| formula | symmetry | case | functional | remark | result |
|---|---|---|---|---|---|
| Dy2Ir2Zn | #71 | (112) surface | r2SCAN meta-GGA | - | work function 3.57 eV |
| ScGaO3 | #12 | - | r2SCAN+rVV10 | - | bulk modulus 163 GPa |
| wurtz-stannite Cu2MgSiS4 | - | - | r2SCAN meta-GGA | - | formation energy -0.85 eV per atom |
| HgBeSi2N4 | #82 | - | r2SCAN meta-GGA | - | calculated band gap 2.39 eV |
| LiRh2Si2 | P4/mbm | - | DFT (PBEsol) | - | density 6.73 g/cm³; energy above competing phases -10 meV/atom; states at Fermi level 0.23 per eV per atom |
| Cu2HgSiSe3S | #8 | (110) surface | r2SCAN meta-GGA | - | surface energy 0.37 J/m² |
| Ba3SiO5 | #140 | - | r2SCAN+rVV10 | - | formation energy -3.23 eV per atom |
| BaLu2O4 | #62 | - | HSE06 hybrid DFT | - | calculated least direct gap 4.69 eV; calculated band gap with spin-orbit coupling 4.67 eV |
| Y2HfO5 | Cmcm | interstitial Cl | r2SCAN, against HSE06's band edges | - | defect's donor level, below the conduction-band bottom 4.28 eV; defect's acceptor level, above the valence-band top 1.51 eV; defect's deepest level, from the nearer band edge 1.51 eV |
| LaVGe3 | #194 | - | r2SCAN meta-GGA | - | density 6.86 g/cm³; energy above competing phases -45 meV/atom; cohesive energy 4.69 eV/atom; states at Fermi level 0.12 per eV per atom |
| CaV3O8 | #11 | element: O | r2SCAN+U | - | energy of a vacancy of O in a face 2.51 eV |
| chalcopyrite CdSiAs2 | I-42d | - | HSE06 with spin-orbit coupling where it matters, averaged at 300 K, over all directions | - | mean hole mass in HSE06 0.29 mₑ |
| Cd4TeSe3 | Pmm2 | - | r2SCAN+rVV10, without spin-orbit coupling, averaged at 300 K, over all directions | - | mean hole mass 0.50 mₑ |
| Mg2Ag5Zn5 | #12 | (11-2) surface | r2SCAN+rVV10 | perhaps lowered by a distortion | surface energy 1.21 J/m² |
| Sr4Bi2O | #107 | (101) surface | r2SCAN+rVV10 | - | surface energy 0.78 J/m² |
| Ba7Mg2Mn3V2O20 | #166 | - | r2SCAN+U | - | calculated least direct gap 2.39 eV |